First-principles data

We ran r²SCAN+rVV10 on the reaction Si-C + H2 → Si-H + H-C of one molecule with one Si-C bond in hybrid organosilica glass (SiCOH) with CH₂ substituted for one in four bridging oxygens (simulation cell Si₃₂C₁₆O₄₈H₃₂) (1.88 Å bond selected for a low-energy activated complex, first shell of 1 O and 3 C for the attacked Si, 2 H and 2 Si for the leaving C, Si–C–neighbor angles 107°, 108°, 117°) (remark: this method missed its lab check on reaction energies; the glass is a bond-switching model) and found that its reaction energy ΔE referenced to the isolated molecule and the bare glass, negative if favorable is 0.31 eV.
When CH₃CH(CH₃)NCHCNC(CH₂)CH₂* + O* → CH₃CH(CH₂)NCHCNC(CH₂)CH₂* + OH* on Ni(111) is calculated with rev-vdW-DF2 (remark: not checked against measurements), the reaction energy at infinite separation of the adsorbed species is 0.37 eV.
We ran optB88-vdW//rev-vdW-DF2 on the reaction CH3CH2CHC* → CH2CH2CHC* + H* on Ru(0001) (remark: not checked against measurements) and found that its reaction energy at infinite separation of the adsorbed species is 0.00 eV.
When the reaction SiH2CH3* → SiHCH3* + H* on Si-terminated NbSi2(10-12) is calculated with optB88-vdW//rev-vdW-DF2 (remark: not checked against measurements), the reaction energy at infinite separation of the adsorbed species is -0.35 eV.
We ran r²SCAN+rVV10//rev-vdW-DF2 on dissociation of adsorbed CHNH₂ into CNH₂* and H* on Si-terminated t-MoSi₂(112) (tetragonal) (remark: not checked against measurements; the surface itself rearranges) and found that its reaction energy at infinite separation of the adsorbed species is -0.22 eV.
We ran r²SCAN+rVV10//rev-vdW-DF2 on the reaction Mo(N(CH3)2)(NH)* → Mo(N(CH3)2)* + NH* on Mo/N-terminated β-Mo2N(001) (remark: this method puts whole depositions too far uphill) and found that its reaction energy at infinite separation of the adsorbed species is 0.85 eV.
We ran optB88-vdW//rev-vdW-DF2 on the dissociation of adsorbed CH₃ into adsorbed CH₂ and H on Mo(111) (remark: not checked against measurements) and found that its reaction energy at infinite separation of the adsorbed species is -0.07 eV.
When the reaction Hf(NMe2)4 → HfC8H24N4(H)* (in which the surface's O-H bond parts, with what it took from the surface in brackets; Hf(NMe2)4 = tetrakis(dimethylamido)hafnium) at a full inhibitor layer of iodoethane (bound by EtI → C2H5* + I*; 1.7 per nm²), less one molecule per cell, on amorphous HfO₂ with 6.7 OH/nm² (slab cell with a surface area of 1.19 nm²) is calculated with optB88-vdW//r²SCAN+rVV10 (remark: not checked against measurements; one patch of a glass that a learned potential made), the reaction energy to the adsorbed products, relative to the separated reactants is -2.36 eV.
When the reaction [C6H7N]* + Ru(tmm)(CO)3 → [C6H7N]Ru(tmm)(CO)2* + CO (Ru(tmm)(CO)3 = tricarbonyl(trimethylenemethane)ruthenium) at a full inhibitor layer of aniline (bound by aniline → aniline*; 1.8 per nm²) on bare platinum(111) (slab cell with a surface area of 1.67 nm²) is calculated with optB88-vdW//r²SCAN+rVV10 (remark: not checked against measurements), the reaction energy to the adsorbed products, relative to the separated reactants is -1.59 eV.
We ran RPBE//r²SCAN+rVV10 on the reaction Cl* + H* → HCl(g) (recombinative desorption) at neighbouring atoms of two dimers in one row (Ge-Cl and Ge-H) on otherwise clean Si(001)-2×1, with its top three layers of Ge (lateral cell area of 2.36 nm²) (remark: not checked against measurements; a state with two lone dangling bonds may have a lower, spin-polarized form) and found that its reaction energy including product desorption is 1.03 eV, its energy change of reaction up to the adsorbed products is 1.05 eV and its E_des (product) is -0.02 eV.
When the reaction BCl3(g) → BCl2* + Cl* (dissociative adsorption; the two halves go to neighbouring atoms of two dimers in one row) at whichever two nearby dimer atoms give the lowest path (bare Si and bare Si) on clean (001) surface of silicon with 2×1 periodicity (lateral cell area of 2.36 nm²) is calculated with HSE06-D3(BJ)//r²SCAN+rVV10 (remark: not checked against measurements; a state with two lone dangling bonds may have a lower, spin-polarized form), the reaction energy from separated reactants to product is -2.28 eV.
We ran rev-vdW-DF2//r²SCAN+rVV10 on the reaction [C2H5O]* + Hf(NMe2)4 → NMe2* + [C2H5O]Hf(NMe2)3 (Hf(NMe2)4 = tetrakis(dimethylamido)hafnium) at a full inhibitor layer of ethanol (bound by EtOH → C2H5O* + ½ H2; 4.7 per nm²), less one molecule per cell, on bare copper(111) (slab cell with a surface area of 1.48 nm²) (remark: not checked against measurements) and found that its reaction energy including product desorption, relative to the separated reactants is -0.29 eV.